DFT results

Task: estimate the LDA result for the (010) surface of Sb4S3Te3 (C2/m) (8.2 Å film).
Answer: E_vac − E_CBM 4.3 eV

Q: What does GGA-PBE give for a Se atom occupying a Cl lattice site in CdClS₂Sb (#62) (25% Se-doped)?
A: The unit cell dimension a is 9.730 Å, the b lattice parameter is 3.947 Å, the lattice constant c is 12.82 Å, the average bond length at the dopant site (2 nearest neighbors) is 2.709 Å and the ΔV_atom/V_atom is 0.218 %.

Task: estimate the r²SCAN result for the (100) surface of WMo2 (Fmmm) (4.7 Å film).
Answer: nearest-neighbor distance averaged over all atoms 2.578 Å, vertical distance between the film's topmost and bottommost nuclei 2.974 Å and min. internuclear distance 2.507 Å

Q: What does LDA give for a (110) thin film of PbSnTe₂ (roughly 10 Å in thickness, corresponding to a {100} face of the cubic parent)?
A: The ionization potential is 4.3 eV.